First-principles data

formula & case & theory & remark & result \\
\hline
amorphous HfO$_{2}$ with 6.7 OH/nm² & HfCl4 adsorbed on a full inhibitor layer of hexafluoroacetylacetone (enol) (bound by Hhfac + OH* → C5HO2F6* + H2O; 2.5 per nm²), less one molecule per cell,, at a gas pressure of 10 Pa, in a 1.19 nm² simulation cell & transition-state theory on r2SCAN+rVV10 & not checked against measurements; one patch of a glass that a learned potential made; the reference layer relaxed to a lower form; with estimated vibrations & log₁₀ of the equilibrium fractional surface coverage of the undissociated molecule at 250 °C, reactions excluded 0.0 \\
pristine (100) surface of TiN & tricarbonyl(trimethylenemethane)ruthenium adsorbed on a full inhibitor layer of pentanenitrile (bound by BuCN → C5H8N* + ½ H2; 2.8 per nm²), less one molecule per cell,, at a gas pressure of 10 Pa, in a 1.78 nm² simulation cell & transition-state theory on optB88-vdW//r2SCAN+rVV10 & not checked against measurements; with estimated vibrations & log₁₀ of the equilibrium fractional surface coverage of the undissociated molecule at 250 °C, reactions excluded -3.3 \\
(2×2)-O/Ru(0001) with 1/4 ML of O at hcp sites & MoO2Cl2 adsorbed on a full inhibitor layer of butanethiol (bound by BuSH → C4H9S* + ½ H2; 5.7 per nm²), at a gas pressure of 10 Pa, in a 1.76 nm² simulation cell & transition-state theory on optB88-vdW//r2SCAN+rVV10 & not checked against measurements; with estimated vibrations & log₁₀ of the equilibrium fractional surface coverage of the undissociated molecule at 400 °C, reactions excluded -8.4 \\
amorphous SiO2 with 4.1 OH per nm² & HfCl4 adsorbed on a full inhibitor layer of benzoic acid (bound by PhCOOH + OH* → C7H5O2* + H2O; 3.4 per nm²), less one molecule per cell,, 1.45 nm² cell, gas at 10 Pa & transition-state theory on r2SCAN+rVV10 & not checked against measurements; one patch of a glass that a learned potential made; the slab has a lower form; with estimated vibrations & log₁₀ of the equilibrium fractional surface coverage of the undissociated molecule at 250 °C, reactions excluded 0.0 \\
bare (110) face of tungsten & HfCl4 adsorbed on a full inhibitor layer of (tert-butyl)(dimethylamino)dimethylsilane (bound by SiMe2(tBu)(NMe2) → SiC8H20N* + ½ H2; 2.0 per nm²), less one molecule per cell,, at a gas pressure of 10 Pa, in a 1.48 nm² simulation cell & transition-state theory on rev-vdW-DF2//r2SCAN+rVV10 & not checked against measurements; with estimated vibrations & log₁₀ of the equilibrium fractional surface coverage of the undissociated molecule at 250 °C, reactions excluded 0.0 \\